DFT results

Q: What does DFT-r2SCAN give for B at the (10-13)[1-210] symmetric tilt grain boundary of hcp Ru (solute at its minimum-energy site, area per solute 0.67 nm²)?
A: The nearest Ru neighbor distance of the B solute is 2.11 angstrom, the Bader charge of solute B is -0.17 e and the Voronoi volume of the B solute is 9.0 Å³.